DFT results

InGaZnO4 in the amorphous phase, O atom (neighbours Zn at 1.90 Å (which has 3 O), Zn at 2.00 Å (4 O), In at 2.17 Å (5 O); 2.03 Å from the defect) at an O vacancy (charge +2; the missing O was bonded to 1 In and 3 Zn; nearest metals Zn at 2.2 Å, In at 2.2 Å, Zn at 2.4 Å, Zn at 2.5 Å and Zn at 3.3 Å), 1 eV broadening, energy scale calibrated to ZnO's measured peak by r2SCAN with a full core hole (remark: not checked against measurements; a learned potential made the glass) => O K-edge XANES peak height (absolute cross section, peak 1 of 3) 1.27 Mb, O K-edge absorption cross section at the 2nd of 3 peaks 0.71 Mb, photoabsorption cross-section σ at the 3rd of 3 O K-edge peaks 0.38 Mb
non-crystalline In–Ga–Zn oxide with [In]:[Ga]:[Zn] = 1:1:2, O atom (of a hydroxyl; neighbours Zn at 1.97 Å (which has 4 O), In at 2.13 Å (6 O); H at 0.986 Å; 0.99 Å from the defect) at interstitial H (charge +1; as a hydroxyl; nearest metals Zn at 2.6 Å, In at 2.6 Å, In at 2.8 Å, Zn at 2.8 Å and Ga at 3.0 Å), 1 eV broadening, energy scale calibrated to ZnO's measured peak by r2SCAN with half a core hole (remark: not checked against measurements; a learned potential made the glass) => O K-edge XANES peak height (absolute cross section, peak 1 of 3) 0.83 Mb, O K-edge absorption cross section at the 2nd of 3 peaks 1.43 Mb, photoabsorption cross-section σ at the 3rd of 3 O K-edge peaks 0.47 Mb
non-crystalline In–Ga–Zn oxide with [In]:[Ga]:[Zn] = 5:1:3, O atom (of a hydroxyl; neighbours Ga at 1.92 Å (which has 4 O), Zn at 2.04 Å (4 O), In at 2.47 Å (6 O); H at 1.002 Å; 1.0 Å from the defect) at interstitial H (charge +1; as a hydroxyl; nearest metals Zn at 2.2 Å, Ga at 2.4 Å, In at 2.5 Å, In at 2.8 Å and In at 2.9 Å), 1 eV broadening, energy scale calibrated to ZnO's measured peak by r2SCAN with half a core hole (remark: not checked against measurements; a learned potential made the glass) => σ_peak of the O K-edge absorption (single peak) 1.60 Mb